With DFT (PBEsol), we obtain for Cu replacing Au (next to 11 Au, 1 Pt and 1 Sr) in SrPtAu₁₁ [P1̄] (sublattice concentration 1/22) a substitution energy of 0.2 eV.